1. MnCoB2 [Pmc21], (010) surface, 11.9 Å film: PBEsol net spin moment 0.68 Bohr magnetons per atom
2. CrPd2Au6 [C2/m], (001) surface, 6.1 Å film: r2SCAN (remark: not the ground state) net spin moment 0.45 Bohr magnetons per atom
3. CrMnCoSi [F-43m], (110) surface plane, t_film = 5.9 Å: r2SCAN net spin moment 2.01 Bohr magnetons per atom
4. CoPdNi2 [P4/mmm], (110) surface plane, t_film = 7.3 Å: r2SCAN net spin moment 0.98 Bohr magnetons per atom
5. Sr2FeTaO6 [P21/c], (010) surface plane, t_film = 8.4 Å: r2SCAN (remark: not the ground state) net spin moment 0.50 Bohr magnetons per atom
6. PtNi2Cu5 [I4/mmm], (100) surface plane, t_film = 3.6 Å: LDA net spin moment 0.12 Bohr magnetons per atom
7. Co2Si [Pnma], (110) surface plane, t_film = 8.8 Å: HSE06 net spin moment 0.89 Bohr magnetons per atom
8. KFeAgF6 [C2], (100) surface plane, t_film = 8.8 Å: HSE06 net spin moment 0.44 Bohr magnetons per atom
9. Hf3VS2Se6 [Cm], two-dimensional (2D) nanosheet, 1 monolayer: rVV10 net spin moment 0.10 Bohr magnetons per atom
10. CoAg [P-3m1], (10-10) surface, 7.0 Å film: r2SCAN net spin moment 0.98 Bohr magnetons per atom
11. Fe6Ga2B [P-62m]: LDA net spin moment 1.25 Bohr magnetons per atom
12. La2FeSnO6 [R-3], (11-20) surface plane, t_film = 8.7 Å: PBEsol (remark: not the ground state) net spin moment 0.40 Bohr magnetons per atom
13. K2VBr6 [Fm-3m], (111) surface plane, t_film = 11.7 Å: HSE06 net spin moment 0.11 Bohr magnetons per atom
14. SrFeO2Cl [C2/m]: HSE12s (remark: not the ground state) net spin moment 1.00 Bohr magnetons per atom
15. CsRbMn2Br6 [P-6m2]: LDA (remark: not the ground state) net spin moment 1.00 Bohr magnetons per atom
16. SrCaMnBiO6 [Cm]: PBEsol net spin moment 0.29 Bohr magnetons per atom